- ordered Hf0.5Ti0.5Mn2 (F-43m, No. 216): DFT-PBEsol E_form -0.24 eV per atom